amorphous InGaZnO4, O atom (bonded to 1 In, 1 Ga and 2 Zn; 3.27 Å from the defect) at interstitial H (charge -1; as a hydroxyl; nearest metals Zn at 2.2 Å, Zn at 2.4 Å, In at 2.8 Å, Ga at 2.9 Å and Zn at 3.1 Å) by LAK on r²SCAN geometries (remark: such values missed their lab check; a learned potential made the glass; metals trap two of the electrons, and in HSE06 such forms are almost never as stable as charge +1; includes a lasting rearrangement of the glass) → ¹⁷O QCC (C_Q) 1.47 MHz